First-principles data

Mg2Au4CuSn in R-3m was studied in r2SCAN meta-GGA, where its lattice constant a equals 4.579 angstrom and its unit-cell parameter c equals 23.21 angstrom. Nb substituting for Si in BaSi2 in P4332 (1 in 16) was studied in r2SCAN meta-GGA, where its lattice constant a equals 6.789 angstrom, its mean distance between the dopant and its 3 nearest neighbours equals 2.555 angstrom and its volume change per atom equals 2.349 %. A Br substitutional on S (BrS) in MgZn$_3$STe$_3$ in Amm2 (substituted fraction x = 1/4) was studied in r2SCAN meta-GGA, where its lattice constant a equals 4.346 angstrom, its lattice constant b equals 8.573 angstrom, its unit-cell parameter c equals 12.18 angstrom, its mean distance between the dopant and its 4 nearest neighbours equals 2.905 angstrom and its volume change per atom equals 3.507 %. Within r2SCAN meta-GGA, a Ba substitutional on Rb (BaRb) in Rb$_2$CdFCl$_3$ in Immm (substituted fraction x = 1/10) is found to have a lattice constant a of 4.431 angstrom, a lattice constant b of 5.204 angstrom, a unit-cell parameter c of 16.90 angstrom, a mean distance between the dopant and its 9 nearest neighbours of 3.139 angstrom and a volume change per atom of 0.859 %. Fe$_5$Al in C2/m was studied in r2SCAN meta-GGA, where its lattice constant a equals 4.006 angstrom, its lattice constant b equals 11.98 angstrom and its unit-cell parameter c equals 3.005 angstrom. Within r2SCAN meta-GGA, In$_3$P$_2$As in Pmm2 is found to have a lattice constant a of 4.224 angstrom, a lattice constant b of 12.68 angstrom and a unit-cell parameter c of 5.966 angstrom. Within r2SCAN meta-GGA, Zr3RuZn2 in P-3m1 is found to have a lattice constant a of 4.648 angstrom and a unit-cell parameter c of 5.780 angstrom. Within r2SCAN meta-GGA, MnAu2Al in P63/mmc is found to have a lattice constant a of 4.356 angstrom and a unit-cell parameter c of 8.450 angstrom. Within r2SCAN meta-GGA, a Te substitutional on As (TeAs) (next to 1 Al and 3 Ga) in Ga$_3$Al$_2$PAs$_4$ in Cm (substituted fraction x = 1/12) is found to have a lattice constant a of 6.941 angstrom, a lattice constant b of 19.98 angstrom, a unit-cell parameter c of 4.049 angstrom, a mean distance between the dopant and its 4 nearest neighbours of 2.696 angstrom and a volume change per atom of 2.511 %. Within r2SCAN meta-GGA, LaCuIn$_2$ in Cmcm is found to have a lattice constant a of 4.474 angstrom, a lattice constant b of 11.42 angstrom, a unit-cell parameter c of 7.385 angstrom, a mass per unit volume of 7.604 g/cc, an average nearest-neighbour interatomic distance of 2.831 angstrom and a smallest interatomic separation of 2.719 angstrom. A two-dimensional crystal of ScBiTe$_3$ was studied in HSE06 hybrid DFT, where its lattice constant a equals 4.270 angstrom and its thickness t measured between outermost atomic centres equals 7.145 angstrom. Within r2SCAN meta-GGA, La6GeSe5 in C2/m is found to have a lattice constant a of 7.523 angstrom, a lattice constant b of 13.03 angstrom, a unit-cell parameter c of 7.530 angstrom, a mass per unit volume of 6.206 g/cc, an average nearest-neighbour interatomic distance of 3.039 angstrom and a β (conventional cell) of 109.5 deg.